DFT results

Formula, Space group, Case, Method, Volume [Å3/atom]
Hf2SnSiO8, I-4m2, -3% biaxial strain in the (110) plane, DFT-PBEsol, 11.5
Ti₂V₂AlN₃ (titanium vanadium aluminum nitride), #186, -, PET-OMAD-S (machine-learned potential), 10.5
ordered Mo₀.₂₅W₀.₇₅S₂, #160, biaxially strained by -1.5% in the (0001) plane, PBE+D3(BJ), 16.9
Hf₂TiGeSi₄, #6, -1.2% [010] uniaxial strain, DFT-PBE, 16.8